Computed values

Formula  Symmetry  Theory  Shear modulus μ [GPa]  Young's modulus E [GPa]
2H-cuprous ferrite  P6₃/mmc, No. 194  r2SCAN+U  50  136
AuCo₂O₄H  R3̄m, No. 166  r2SCAN+U  78  209
Pt₆TaHf₂  Cmcm, No. 63  r²SCAN  71  192
HfGeSi  Cmcm  r2SCAN+rVV10  91  221
Al₂BeGeAs₄  I4̄2m, No. 121  r²SCAN  50  123
Mg4Ni6Ge2AsO16  C2/m  r²SCAN  88  227
orthorhombic Ca2Si  Pnma  r²SCAN  24  60
MgYB₄  Cmmm, No. 65  r²SCAN  152  346
Sr₃Si₄As  R3̄m, No. 166  r2SCAN+rVV10  29  75
MoNbO₄  Pbcn, No. 60  r2SCAN+U  88  233
V3O4  Fd-3m  r²SCAN  60  164
CuLiO  I4/mmm, No. 139  r2SCAN+U  34  90
dicalcium plumbide  Pnma, No. 62  r2SCAN+rVV10  18  46
GaMo₂Nb  Fm3̄m, No. 225  r²SCAN  37.7  107
ordered NiGa₀.₇₅Al₀.₂₅  Im3̄m, No. 229  r²SCAN  57.5  156
GaSc₅Ge₂  Cmcm, No. 63  r²SCAN  69  163
NiSr₂O₃  Immm, No. 71  r²SCAN  70  175
MgEuSr₂Si₂O₈  P2/c, No. 13  r²SCAN  64  161
Sn₂CuRh₂ZrHfLi  R3m, No. 160  r2SCAN+rVV10  48  130
Al₃Ta₃C  Fd3̄m, No. 227  r²SCAN  123  308
ordered GeSe₀.₅S₀.₅  P2₁/m, No. 11  r2SCAN+D4  21  49
monoclinic MoY₂O₆  -  r²SCAN  57  149
GeIrSe  P2₁/c, No. 14  r2SCAN+rVV10  97  240
MgSi2P2Cl2  R3m  r2SCAN+rVV10  22  54